## (101)-oriented alpha-cristobalite SiO₂ with 4.9 Q3 Si-OH surface sites per nm², band of the symmetric C-H stretch of CH3 bonded to Si (3 modes per cell) at the reacting site after the step O-H* + SiMe3(NMe2) → O-SiMe3* + HNMe2, 1.6 nm² cell
DFT-PBEsol results
remark: such values missed their lab check in r2SCAN+rVV10; the product may have lower forms
intensity-weighted centroid of the harmonic frequencies: 2933 cm⁻¹